First-principles data

cubic Cu in Fm-3m, no. 225, pair of substitutional W and S atoms on the Cu sublattice, 108-site supercell, 2.38 Å apart, on lattice sites 2.53 Å apart, sharing 4 host neighbours
functional: DFT (r2SCAN)
relaxation volume change ΔV_rel on pairing: -0.2 Å^3
maximum host-atom displacement: 0.14 angstrom
net Bader charge of tungsten: 0.66 e
minimum W-Cu distance: 2.57 angstrom
off-center displacement of W: 0.08 angstrom
net Bader charge of sulfur: -0.77 e

clean Si–Co–Si-terminated CoSi2(111), etch step CCl4(g) → CCl3 (near the surface, with no covalent bond to it) + Cl (on 1 Co and 1 Si) (CCl4 breaking its C-Cl bond), 1.10 nm² cell
functional: r2SCAN+rVV10
remark: the path was followed in a higher electronic state
zero-point correction to ΔE_r, infinitely separated reactants to product: 0.00 eV

InGaZnO4 quenched into the amorphous state at 270 K ps⁻¹, Ga atom (bonded to 4 O; 3.67 Å from the defect) at interstitial H (charge -1; as a hydroxyl; nearest metals Ga at 2.4 Å, In at 2.6 Å, In at 2.6 Å, Zn at 3.0 Å and Ga at 3.2 Å)
functional: DFT (r2SCAN)
remark: such values missed their lab check; a learned potential made the glass; it may ionize in a larger cell; metals trap two of the electrons, and in HSE06 such forms are almost never as stable as charge +1; includes a lasting rearrangement of the glass
quadrupole interaction constant C_Q of the ⁷¹Ga nucleus: -10.0 MHz
asymmetry parameter of the nuclear quadrupole interaction: 0.89

a bilayer of H-WSTe (S-W-Te from the bottom) on WSe2 in AbA BaB stacking, sites lettered from the bottom, anions in capitals, strained to a common lattice
functional: optB86b-vdW
remark: not checked against measurements
out-of-plane potential difference (top minus bottom, in vacuum): 1353.8 mV
rigid-layer shear mode frequency: 14.4 cm-1
rigid-layer compressional mode frequency: 26.9 cm-1

wurtzite Zn0.67Mg0.33O with Na on 4.17% of the cation sites and compensating vacancies on 2.08% of the O sites, stress-free, one quasi-random Zn30Mg16Na2O47 cell, uniform polarization reversal through the layered hexagonal structure
functional: DFT (r2SCAN)
remark: the same calculation in r2SCAN+rVV10 missed its lab check; real films switch at far lower fields
forward intrinsic coercive field (maximum-slope estimate from the switching path): 11.4 MV/cm
intrinsic coercive field for backward switching, from the steepest slope of the energy path: 11.4 MV/cm

reaction Ta(NH2)Cp(CO)* → TaCp(NH)(CO)* + H* on N-terminated ε-TaN(10-11)
functional: harmonic transition-state theory on optB88-vdW//rev-vdW-DF2
remark: the same calculation in rev-vdW-DF2 missed its lab check on barriers
200 °C forward rate constant, log10(k/s⁻¹): 3.6
300 °C forward rate constant, log10(k/s⁻¹): 5.3
400 °C forward rate constant, log10(k/s⁻¹): 6.5
log10 of the site-normalized backward rate constant in s⁻¹ at unit coverages, 300 °C: -2.2

the reaction cyclo[C(C(CH)(CH3))CHCHC(CH2)CHCH]* + O* → cyclo[C(C(C)(CH3))CHCHC(CH2)CHCH]* + OH* on Ru(10-11)
functional: rev-vdW-DF2
remark: not checked against measurements
reaction energy at infinite separation of the adsorbed species: 0.26 eV

zinc-blende GaAs in F-43m, P on Ga's site, in its lowest form at each charge
functional: hybrid DFT (HSE06)
change in defect formation energy at -1.5% volumetric strain under hydrostatic deformation, charge state +2, Fermi level at the VBM: 3 meV
change in defect formation energy at +1.5% volumetric strain under hydrostatic deformation, charge state +2, Fermi level at the VBM: -3 meV
E_f(ε) − E_f(0) for charge state q = +2 with E_F at the VBM, biaxial strain ε = -2% in the (001) plane, most favorable orientation: 161 meV
E_f(ε) − E_f(0) for charge state q = +2 with E_F at the VBM, biaxial strain ε = +2% in the (001) plane, most favorable orientation: 266 meV
formation energy at -1% strain under [110] uniaxial stress relative to the unstrained crystal, charge state +2, energetically most favourable orientation, Fermi level at the valence band maximum: 119 meV
formation energy at +1% strain under [110] uniaxial stress relative to the unstrained crystal, charge state +2, energetically most favourable orientation, Fermi level at the valence band maximum: 66 meV